Simulation summary

Task: estimate the LAK on r2SCAN geometries result for the 24 Zn atoms in a-InGaZnO4 obtained at a quenching rate of 3 K ps⁻¹ (defect-free, quenched sample 3) (remark: such values missed their lab check; a learned potential made the glass).
Answer: average magnitude of the ⁶⁷Zn quadrupole coupling constant C_Q over all Zn atoms 24.5 MHz, mean absolute ⁶⁷Zn C_Q of the 18 ZnO4 sites 25.4 MHz and mean absolute ⁶⁷Zn C_Q of the 6 ZnO5 sites 21.7 MHz